Simulation summary

[rev-vdW-DF2] amorphous SiO2 with 4.1 OH per nm², band of the O-H stretch of hydrogen-bonded OH bonded to Si (the higher in wavenumber of 2 such; 2 modes per cell) at the reacting site before the step O-H* + (O)2Hf(C5H5)(NMe2)* → (O)3Hf(C5H5)* + HNMe2 (earlier: HfCp(NMe2)3 binds at O-H and loses NMe2 as HNMe2, then the grafted group loses NMe2 as HNMe2 to another O-H), 1.5 nm² cell (remark: one small patch, and a learned potential made the glass): mean bond length ⟨r⟩ of the stretching bonds = 0.984 Å
[DFT (PBEsol)] amorphous InGaZnO4 with 6.9 OH/nm², band of the Si-Cl stretch of Cl bonded to Si (the lower in wavenumber of 2 such; one mode per cell) at the reacting site after the step O-Si(SiCl3)Cl2* + H2O → O-Si(SiCl3)Cl(OH)* + HCl (earlier: Si2Cl6 binds at O-H and loses Cl as HCl; SiCl3 = trichlorosilyl), 1.2 nm² per periodic cell (remark: one small patch, and a learned potential made the glass; another conformer than in r2SCAN+rVV10; the product may have lower forms): mean bond length ⟨r⟩ of the stretching bonds = 2.118 Å
[r²SCAN+rVV10] β-Si3N4(0001) (NH2: 6.0 nm⁻², NH: 6.0 nm⁻²), band of the antisymmetric N-C stretch of CH3 bonded to N (one mode per cell) at the reacting site after the step N-Hf(NH2)(NMe2)2* + NH3 → N-Hf(NH2)2(NMe2)* + HNMe2 (earlier: Hf(NMe2)4 binds at N-H and loses NMe2 as HNMe2, then NH3 replaces the grafted group's NMe2 with NH2, releasing HNMe2), 1.5 nm² per periodic cell (remark: the product may have lower forms): mean bond length ⟨r⟩ of the stretching bonds = 1.447 Å, bond-projected interatomic force constant in Cartesian coordinates = 20.3 eV/Å²
[r²SCAN+rVV10] surface-hydroxylated α-Al2O3(0001) with bridge-bonded OH at an areal density of 15.3 nm⁻², band of the symmetric C-H stretch of CH3 bonded to O (2 modes per cell) at the reacting site after the step O-H* + SiPh(OMe)3 → O-SiPh(OMe)2* + MeOH, 1.4 nm² per periodic cell (remark: the product may have lower forms): mean bond length ⟨r⟩ of the stretching bonds = 1.094 Å, bond-projected interatomic force constant in Cartesian coordinates = 29.4 eV/Å²
[DFT (PBEsol)] hydroxylated (001) surface of monoclinic ZrO2 with 7.5 bridging OH groups per nm², band of the antisymmetric Zr-O stretch of O bonded to Hf and two Zr (mixed with the skeletal bend at Hf bonded to three Cl and three O; one mode per cell) at the reacting site after the step O-H* + HfCl4 → O-HfCl3* + HCl, 1.1 nm² per periodic cell (remark: the product may have lower forms): mean bond length ⟨r⟩ of the stretching bonds = 2.058 Å
[r²SCAN+rVV10] bare Rh(111), band of the Mo-F stretch of F bonded to Mo and Rh (mixed with the skeletal bend at Rh bonded to F and 9 Rh; the lower in wavenumber of 2 such; one mode per cell) at the reacting site after the step MoF6 → MoF5* + F*, 1.0 nm² cell (remark: the product may have lower forms): mean bond length ⟨r⟩ of the stretching bonds = 2.037 Å, bond-projected interatomic force constant in Cartesian coordinates = 6.1 eV/Å², relative contribution of the named vibration to the band = 64 %
[DFT (PBEsol)] bare Si(001) slab with the (2×1) reconstruction, band of the antisymmetric Ge-H stretch of GeH2 bonded to Ge (one mode per cell) at the reacting site after the step Ge2H6(g) → Ge2H5* + H* (at neighbouring atoms of two dimers in one row (bare Si and bare Ge)), 2.4 nm² per periodic cell (remark: the product may have lower forms): mean bond length ⟨r⟩ of the stretching bonds = 1.534 Å
[r²SCAN+rVV10] clean germanium (100) surface with p(2×2) dimer buckling, band of the symmetric C-H stretch of CH2 bonded to C and N (the lower in wavenumber of 2 such; one mode per cell) at the reacting site after the step Hf(NEtMe)4 → Hf(NEtMe)3* + NEtMe*, 1.3 nm² per periodic cell (remark: the product may have lower forms): mean bond length ⟨r⟩ of the stretching bonds = 1.103 Å, bond-projected interatomic force constant in Cartesian coordinates = 26.7 eV/Å²